Simulation summary

- NiSc (space group Pm3̄m): r2SCAN+rVV10 computed band gap 0.0 eV
- AgAl₅ (space group P4/mmm): DFT-PBEsol density of states within about 0.2 eV of the Fermi level 0.375 states/eV per atom, Drude plasma energy (mean over directions) 9.685 eV, Drude plasma energy (in the basal plane) 10.57 eV, Drude plasma energy (along c) 7.599 eV, resistivity times mean free path, ρλ (mean over directions) 6.798 10⁻¹⁶ Ω m², resistivity times mean free path, ρλ (in the basal plane) 5.811 10⁻¹⁶ Ω m²
- C₄Si₂TaTi (space group P3m1): HISS+SOC computed band gap 0.0 eV
- CrV₇ (space group P4̄m2): DFT-HSE06 volume 13 Å³/atom